DFT results

compound  symmetry  method  result
In3AsTeSe2  Cm  r2SCAN+rVV10 and r2SCAN  11 component of the elastic stiffness tensor in Voigt notation 66.9 GPa; 12 component of the elastic stiffness tensor in Voigt notation 13.6 GPa; 13 component of the elastic stiffness tensor in Voigt notation 18.9 GPa; 22 component of the elastic stiffness tensor in Voigt notation 69.3 GPa; 23 component of the elastic stiffness tensor in Voigt notation 19.2 GPa; 33 component of the elastic stiffness tensor in Voigt notation 48.6 GPa
MgAgAs-type ErAuSn  -  r2SCAN  11 component of the elastic stiffness tensor in Voigt notation 150 GPa; 12 component of the elastic stiffness tensor in Voigt notation 66.2 GPa; 44 component of the elastic stiffness tensor in Voigt notation 54.8 GPa